DFT results

We ran r²SCAN shifted to the HSE06 gap on Dion–Jacobson Nb₃Pb₂RbO₁₀ and found that its computed onset above band gap is 1.49 eV, its onset of direct absorption at 10 per μm is 4.40 eV, its direct absorption at 589 nm is 0.00 per μm and its efficiency of an ideal solar cell 0.5 μm thick by direct absorption is 0.1 %. We ran DFT (r2SCAN) on TiVCu [P4/nmm] (remark: metallic, and in good metals electrons carry most of the heat) and found that its bulk over shear modulus is 2.04, its longitudinal sound speed is 5.72 km/s, its transverse sound speed is 3.11 km/s, its mean sound speed is 3.47 km/s, its Debye temperature is 429 K and its minimum lattice thermal conductivity is 1.1 W/(m K).